MACE-MPA-0 (machine-learned potential) run on trigonal In8P2As3Sb3 in No. 156 (remark: without LO-TO splitting) finished: highest-frequency Γ mode without LO–TO splitting = 315 1/cm